LaCuOS [P4/nmm], Se substituting for S, 1 in 8
functional: r2SCAN
theoretical widest gap near the Fermi level: 1.954 eV
theoretical gap between filled and empty levels: 1.954 eV
experiment: undoped LaCuOS (ZrCuSiAs type, P4/nmm): band gap = 3.1 eV (direct)

orthorhombic PtSi [Pnma], (010) surface, 7.3 Å film
functional: WC
work function: 4.93 eV
experiment: PtSi (Pnma): work function = 5.4 eV (approximate mid-value of reported values)

211 MAX phase Nb2AlC, In atom occupying an Al lattice site, site fraction 1/8
functional: PBE
remark: doubtful: it includes the strain energy of another functional's geometry
substitution energy: 0.60 eV

trigonal Al2InGaO6(10-10) surface [P-3m1], d_slab = 5.4 Å
functional: LDA
mean distance to the nearest neighbour: 1.853 Å
distance between the film's outermost nuclei: 4.720 Å
shortest distance between two atoms: 1.710 Å

wurtzite ZnS(11-20) surface [P63mc], d_slab = 7.7 Å
functional: PBE
electron affinity: 3.57 eV
experiment: ZnS (cubic, F-43m): electron affinity = 3.9 eV (298 K)

hexagonal TaMoN2 [P63/mmc], neutral N monovacancy, calculated in a cell of 32 atoms
functional: r2SCAN
density of states within about 0.4 eV of the Fermi level: 0.283 states/eV per atom

orthorhombic SnSiO4 [Cmmm], neutral Sn monovacancy, relative to the pure elements, supercell of 24 atoms
functional: PBEsol
remark: doubtful
defect formation energy: 9.18 eV

bcc Mo(001) surface, d_slab = 11.0 Å
functional: PBEsol
surface energy: 3.61 J/m2
experiment: Mo (Im-3m): mean surface energy = 1.96 J/m² (solid at melting point)

WMo3N4 [P-3m1], C substituting for N (next to 3 Mo and 3 W), 1 in 16
functional: LDA
remark: doubtful: it includes the strain energy of another functional's geometry
substitution energy: 1.18 eV

orthorhombic GaAlAs2 [Pmc21], neutral Al antisite on the Ga site, relative to the pure elements, supercell of 32 atoms
functional: PET-OMat-S (machine-learned potential)
defect formation energy: -0.30 eV

cubic KCd13 [Fm-3c]
functional: r2SCAN
remark: doubtful: the k-mesh, or the interpolation on it, may be too coarse
density of states within about 0.4 eV of the Fermi level: 0.206 states/eV per atom

rhombohedral CsCd4As3 [R-3m], neutral As monovacancy (4-fold site), relative to the pure elements, supercell of 32 atoms
functional: LDA
remark: doubtful: it includes the strain energy of another functional's geometry
defect formation energy: 1.40 eV